First-principles data

AlGaN3Sc (space group P3m1, no. 156); PBEsol (remark: without LO-TO splitting); top optical phonon 731 cm-1
magnesium germanium nitride (space group R-3m, no. 166), under biaxial strain of +2% in the (0001) plane; PBEsol (remark: without LO-TO splitting); top optical phonon 640 cm-1
CdMgO7V2 (space group C2, no. 5); SevenNet-l3i5 (machine-learned potential) (remark: without LO-TO splitting); top optical phonon 884 cm-1
β-strontium cyanamide; optB88-vdW (remark: without LO-TO splitting); top optical phonon 1984 cm-1